- Ga1 Ir1 Mg1 Ti1 (F-43m, No. 216), (110) facet, 15.3 Å thick: r2SCAN meta-GGA average nearest-neighbor distance 2.619 Å, slab thickness d between the centres of the outermost atoms 14.88 Å, minimum nearest-neighbour distance 2.511 Å
- Hf3 Se10 Zr2 (C2/m, No. 12), isolated sheet, 2 monolayers: HSE06+D3 average nearest-neighbor distance 2.666 Å, thickness between the outermost atoms 9.488 Å, average spacing between neighboring layers 6.340 Å
- Cu4 Ni3 (C2/m, No. 12), (100) facet, 8.2 Å thick: DFT (PBEsol) average nearest-neighbor distance 2.422 Å, slab thickness d between the centres of the outermost atoms 7.455 Å, minimum nearest-neighbour distance 2.382 Å
- Rb1 Sb2 Tl1 Zn2 (P-3m1, No. 164), (11-20) facet, 6.8 Å thick: r2SCAN meta-GGA average nearest-neighbor distance 2.846 Å, slab thickness d between the centres of the outermost atoms 5.222 Å, minimum nearest-neighbour distance 2.498 Å